Calculated properties

- amorphous In-Ga oxide (In:Ga = 2:1), In atom (bonded to 6 O at 2.09 to 2.27 Å), defect-free, quenched sample 5: LAK on r2SCAN geometries (remark: such values missed their lab check, which had only other elements; a learned potential made the glass) ¹¹⁵In C_Q -83 MHz